crystal; system; theory; remark; result
germanium monovacancy near the interface of GeO2 with the (001) face of germanium; 2.1 Å deep on the Ge side of interface 1, 4 Ge bonds at the site; HISS; "one site in one model; one charge is only metastable; the defect moves or rebonds away from this site; includes a wider rearrangement of the stack; its rebonding leaves an atom further out short of a bond; not converged with the cell's size; the same calculation in HSE06 missed its lab check"; transition level above valence band of Ge (-2/-4) 1.46 eV
an O vacancy with added 2 H near the interface of Al2O3 on Ge(001); 0.4 Å into the amorphous Al2O3 from interface 1, the upper (001) face of Ge against Al2O3; HISS; "one site in one model; a metastable level in HSE06; the passivant doesn't stay bonded at the defect; includes a wider rearrangement of the stack; the same calculation in HSE06 missed its lab check"; transition level above valence band of Ge (+1/0) 0.25 eV
H interstitial close to the Ge(001)/SiO2 interface; 1.0 Å from interface 2 in a-SiO2, bonded to 1 O for q = +1 and to 1 O for q = -1; HISS; "one site in one model; includes a wider rearrangement of the stack; the H stays a proton, with its electrons on the stack's own atoms; the same calculation in HSE06 missed its lab check"; transition level above valence band of Ge (0/-1) 0.82 eV
interstitial O near the interface of HfO2 on Ge(001); 1.1 Å into the Ge from interface 1, the upper (001) face of Ge against HfO2, bonded to 2 Ge at charge +2, bonded to 1 Ge + 1 Hf at charge -2; TASK; "one site in one model; one charge is only metastable; includes a wider rearrangement of the stack; not converged with the cell's size; the same calculation in HSE06 missed its lab check"; "transition level above valence band of Ge (+2/+1) 0.84 eV; transition level above valence band of Ge (+1/0) -0.44 eV"